{"compound": "bare Cu(111) surface", "system": "band of the bend of CH bonded to two C (the 3rd highest in wavenumber of 8 such; 2 modes per cell) at the reacting site after the step aniline → NHPh* + H* (aniline dissociates at a bond to H), 0.9 nm² surface cell", "method": "rev-vdW-DF2", "remark": "not checked against measurements; the product may have lower forms", "absolute IR intensity A per cell (E-field perpendicular to the surface) [km/mol]": 0.9}
{"compound": "amorphous InGaZnO4 of low density (5.53 g/cm³)", "system": "In atom (bonded to 6 O at 2.07 to 2.25 Å), defect-free, quenched sample 5", "method": "DFT-r2SCAN", "remark": "such values missed their lab check, which had only other elements; a learned potential made the glass; the sign means little, as η is near 1", "C_Q (e²qQ/h) of ¹¹⁵In [MHz]": -153, "quadrupolar asymmetry": 0.94}
{"compound": "wurtzite gallium(III) nitride", "space_group": "No. 186", "system": "Al–N defect pair (Al(Ga)–N(i)), charge 0, spin 1/2, about C1 symmetry, nucleus: Ga with 4 N at 1.91 to 1.96 Å, 4.42 Å from the atom with the most spin", "method": "DD-PBE0 on HSE06 geometries", "remark": "the isotropic part lacks core polarization", "A_iso(⁶⁹Ga) [MHz]": 13.4, "axial hyperfine coupling constant b of ⁶⁹Ga (with A∥ = a + 2b) [MHz]": 1.42}
{"compound": "neutral Y atom interacting with a neutral Hf atom in vacuum", "system": "lowest electronic state found, unrestricted calculation", "method": "scalar-relativistic PBE0", "remark": "unlike r2SCAN's", "2M_S at R = 1.6 Å": 1}
{"compound": "isolated Re atom on substrate-free 1T-HfS2 single layer with a cross-layer S vacancy pair on nearest-neighbour top and bottom sites", "system": "relaxed adsorption geometry", "method": "r2SCAN+rVV10", "remark": "the spin state depends on the k-mesh", "Hirshfeld magnetic moment of Re [μB]": 1.05, "total spin moment of the cell [μB]": 1}
{"compound": "Pca2₁ Hf0.5Zr0.5O2 with 12.5% La on cation sites, compensated by vacancies on 3.12% of O sites", "system": "(001)-oriented film, ε = +2% (biaxial), one Hf14Zr14La4O62 special quasirandom structure, monodomain, x1 along the long cell axis, x3 along P referenced to fluorite", "method": "DFT-r2SCAN", "remark": "not checked against measurements; the polar phase is strongly distorted", "elastic stiffness C44 [GPa]": 65, "elastic stiffness C55 [GPa]": 35, "elastic stiffness C66 [GPa]": 54}
{"compound": "Ga vacancy with added 2 H near the interface of amorphous SiO2 on amorphous InGaZnO4 (model 2)", "system": "2.4 Å deep in a-InGaZnO4, measured from interface 1", "method": "DFT-r2SCAN", "remark": "one site in one model; includes a wider rearrangement of the stack; not checked against measurements", "H binding energy, positive when bound, referenced to 2 separate H_i 5.0 Å into a-InGaZnO4, EF at the VBM of a-InGaZnO4 [eV]": 0.10, "binding energy (positive if bound) relative to 2 separate atoms of interstitial H 5.0 Å into the amorphous InGaZnO4, Fermi level at mid-gap of amorphous InGaZnO4 [eV]": 1.50}
{"compound": "hydroxylated wurtzite ZnO(0001), with 5.6 bridging OH per nm²", "system": "O atom (in C2H5O3Zn; bonded to C and O) of the adsorbed product of the step O-ZnEt* + O3 → O-Zn(OOOEt)* (earlier: ZnEt2 binds at O-H and loses Et as C2H6), coverage 0.92 per nm²", "method": "r2SCAN+rVV10", "remark": "the slab has an unscreened polarization field; the product may have lower forms", "length of the O–C bond [angstrom]": 1.43, "d(O–O) [angstrom]": 1.47, "height h above the top non-H atom of the adsorbate-free slab [angstrom]": 2.5}
{"compound": "Ru(acac)3 adsorbed on W(110), with half a layer of O in threefold hollows (2×1)", "system": "undissociated, 0.59 molecules/nm²", "method": "vdW-DF2", "remark": "partly dissociated, with a bond stretched by over 18%", "shortest interfacial O-W bond, adsorbate O to substrate W [angstrom]": 2.20}
{"compound": "surface-hydroxylated m-HfO2(-111) (2.3 OH_t and 2.3 OH_br per nm²)", "system": "C atom (bonded to 2 H, C and Si) of intact adsorbed Si(nPr)Cl3, adsorbed at an areal density of 0.76/nm²", "method": "HSE06 ΔSCF on r2SCAN+rVV10 geometries", "remark": "not checked against measurements; at best metastable, as a reacted form is lower", "core-level C 1s binding-energy shift (relative to C bonded to 2 H, C and Si in gaseous Si(nPr)Cl3) [eV]": -1.26}
{"compound": "polar Pca2₁ phase of ZrO2 with 6.25 cat.% La and 6.25 cat.% Ta", "system": "(001)-oriented film, ε = 0% (biaxial), one Zr28La2Ta2O64 special quasirandom structure, monodomain, x1 along the long cell axis, x3 along P referenced to fluorite", "method": "r2SCAN+rVV10", "remark": "not checked against measurements", "e33 [C/m²]": -1.89, "e31 [C/m²]": -1.95, "e32 [C/m²]": -1.85, "e15 [C/m²]": -0.27, "e24 [C/m²]": 0.78}
{"compound": "tetragonal niobium trialuminide", "space_group": "No. 139", "system": "randomly distributed substitutional Al on Nb sites, tetragonal D022, Nb-site defect fraction 25%, equivalent to 6.2 in every 100 lattice sites", "method": "DFT-PBEsol", "typical Nb–Nb NN distance [angstrom]": 3.81, "typical separation of Nb from its nearest Al neighbour [angstrom]": 2.72, "typical Al–Al NN distance [angstrom]": 2.72}
{"compound": "N2H4* dissociation to NH2NH* + H* on the HfN(100) surface exposing both Hf and N", "method": "r2SCAN+rVV10//rev-vdW-DF2", "remark": "the same calculation in rev-vdW-DF2 missed its lab check; the program warned about an electronic state; the barrier may be too low, as DFT didn't follow the whole path", "activation barrier relative to the adsorbed reactant [eV]": 0.65}
{"compound": "gas-phase oxidative addition MoCp(CO)(NO) + HCl → MoHCpCl(CO)(NO)", "method": "ωB97X-D3(BJ) (ωB97X-V for some structures)", "S(products) − S(reactants) at 298 K and 1 bar [J/(mol K)]": -148.6, "zero-point energy difference (products minus reactants) [kJ mol⁻¹]": 9.9}
{"compound": "gaseous BCl2(NEt2)", "method": "PBE0-D3(BJ)", "d(B-Cl), centre to ligand [angstrom]": 1.770, "d(B-N), centre to ligand [angstrom]": 1.385, "intrinsic atomic orbital charge on the central B [e]": 0.21, "q(B) of the central atom from Bader analysis [e]": 2.11}
{"compound": "TiN(100) (clean surface)", "system": "reaction [CH3O]* + Ru(EtCp)2 → EtCp* + [CH3O]Ru(EtCp)* (Ru(EtCp)2 = bis(ethylcyclopentadienyl)ruthenium) at a full inhibitor layer of trimethoxy(phenyl)silane (bound by SiPh(OMe)3 → SiC8H11O2* + CH3O*; 1.1 per nm²), less one molecule per cell,, surface cell area 1.78 nm²", "method": "r2SCAN+rVV10", "remark": "not checked against measurements; an unconfirmed saddle; its electronic state is in doubt", "apparent activation energy relative to the separated reactants [eV]": 1.54, "ETS − EIS, with the adsorbed state as initial state (IS) [eV]": 2.81}
{"compound": "L12 ScRh3", "method": "RPBE + Boltzmann transport", "remark": "the same calculation in r2SCAN missed its lab check", "electron mean free path at 295 K, ρλ/ρph [nm]": 4.69, "λe (current-weighted, T = 295 K) [nm]": 5.97}
{"compound": "wz-GaN with a cation-site Sc concentration of 25%", "system": "(0001) thin film under 0% biaxial strain, one quasirandom Ga36Sc12N48 supercell", "method": "DFT-PBEsol", "remark": "the same calculation in r2SCAN+rVV10 missed its lab check", "high-frequency relative permittivity ε∞ perpendicular to c": 6.15, "ε∞ parallel to c": 6.35}
{"compound": "Si3Ge (P-4m2) with Sn on 1.56% of the Ge sites (1.9×10²⁰ cm⁻³)", "system": "ordered alloy, periodic array of neutral dopants, at the undoped r2SCAN lattice, no spin-orbit coupling", "method": "LAK on r2SCAN geometries", "remark": "not checked against measurements", "energy of the conduction valley at 0.33 of the way from Γ to Z relative to the band edge (undoped host) [eV]": 0.156, "change on doping in the energy of the conduction valley at 0.33 of the way from Γ to Z relative to the band edge [eV]": 0.001}
{"compound": "wz-AlN with a cation-site Y concentration of 16.7%", "system": "(0001) thin film, -3% epitaxial strain, one Al40Y8N48 SQS supercell, lowest unconstrained path found for ferroelectric switching of 48 f.u.", "method": "DFT (LDA)", "remark": "not checked against measurements", "energy barrier for polarization reversal [meV per formula unit]": 67.1}
{"compound": "amorphous indium gallium zinc oxide with an atomic ratio of In:Ga:Zn = 1:3:6", "system": "Zn atom (bonded to 4 O; 3.03 Å from the defect) at interstitial H (charge -1; as H on metal; nearest metals Zn at 1.6 Å, Ga at 2.4 Å, Zn at 2.8 Å, Zn at 2.9 Å and Zn at 3.0 Å)", "method": "LAK on r2SCAN geometries", "remark": "such values missed their lab check; a learned potential made the glass; usually not the lowest form at this charge", "⁶⁷Zn quadrupolar coupling constant C_Q [MHz]": 46.4}
{"compound": "otherwise H-covered Si(001)-2×1, with one Ga atom just under the site", "system": "reaction Si2H6(g) → SiH3* + SiH3* (dissociative adsorption) at the two atoms of one dimer (bare Si and bare Si), 2.36 nm² cell", "method": "r2SCAN+rVV10", "Si-Si distance at the transition state (a bond that the reaction forms, shorter of two) [Å]": 2.54, "Si-Si distance at the transition state (a bond that the reaction forms, longer of two) [Å]": 2.88, "transition-state interatomic distance of the Si–Si bond broken in the reaction [angstrom]": 2.43, "lower-bound estimate of the transition structure's imaginary frequency [1/cm]": 213}
{"compound": "gaseous TiC14H27N3, the monomer of Ti2(C10H15N)2(NMe2)4 (C10H15N has SMILES [N-2]C12CC3CC(CC(C3)C1)C2)", "system": "from the crystal with space group P21/c, 2 formula units per primitive cell", "method": "rev-vdW-DF2", "μ [D]": 2.17}
{"compound": "CdI2-type hafnium disulphide", "system": "Mo at an interstitial site", "method": "r2SCAN+rVV10", "remark": "this charge state isn't settled", "nearest-neighbor Mo-S distance (charge state +3) [angstrom]": 2.50, "nearest-neighbor Mo-S distance (charge state +2) [angstrom]": 2.52, "nearest-neighbor Mo-S distance (charge state 0) [angstrom]": 2.52}